When a Zn atom (bonded to 5 O; 3.09 Å from the defect) at interstitial H (charge -1; as a hydroxyl; nearest metals Zn at 2.7 Å, In at 2.8 Å, Ga at 2.8 Å, In at 3.0 Å and Zn at 3.1 Å) in low-density a-InGaZnO4 (ρ = 5.24 g/cm³) is calculated with HSE06 on r2SCAN geometries (remark: such values missed their lab check; a learned potential made the glass; metals trap two of the electrons, and in HSE06 such forms are almost never as stable as charge +1; includes a lasting rearrangement of the glass), the zinc-67 quadrupolar coupling C_Q is 22.4 MHz.
We ran transition-state theory on r2SCAN+rVV10 on the reaction O-Hf(C5H5)(NMe2)2* + HCOOH → O-Hf(C5H5)(NMe2)(O2CH)* + HNMe2 (co-reactant's ligand exchange; following O-H* + HfCp(NMe2)3 → O-Hf(C5H5)(NMe2)2* + HNMe2; the grafted Hf is bonded to one O of the surface) on silanol-terminated SiO2(101) in the α-cristobalite structure, α_OH = 4.9 OH/nm² (single silanols only) (1.63 nm² cell) (remark: this method missed its lab check on barriers) and found that its log rate (base 10, s⁻¹ per free site) with the gas at 1 Torr as the initial state, at 200 °C is 4.9, its log rate (base 10, s⁻¹ per free site) with the gas at 1 Torr as the initial state, at 300 °C is 4.2 and its log rate (base 10, s⁻¹ per free site) with the gas at 1 Torr as the initial state, at 400 °C is 3.8.